DFT results

* gas-phase dissociative ionization e⁻ + SiH2Me → SiHMe⁺ + H + 2 e⁻: PBE0-D3(BJ)//ωB97X-D3(BJ) (remark: not checked against measurements) thermochemical threshold at 0 K 11.12 eV
* gas-phase dissociative ionization e⁻ + MgH(OMe) → MgH⁺ + OCH3 + 2 e⁻: CCSD(T)//ωB97X-D3(BJ) (remark: not checked against measurements) thermochemical threshold at 0 K 11.19 eV
* dissociative electron attachment to gas-phase AgCl(N2) producing AgCl⁻ and N2: PBE0-D3(BJ)//ωB97X-D3(BJ) (remark: not checked against measurements) thermochemical threshold at 0 K -1.01 eV
* gas-phase ion-pair formation e⁻ + iPrOH → CH3CHOH⁺ + CH3⁻ + e⁻, parent molecule: isopropanol: CCSD(T)//ωB97X-D3(BJ) (remark: not checked against measurements) thermochemical threshold at 0 K 10.33 eV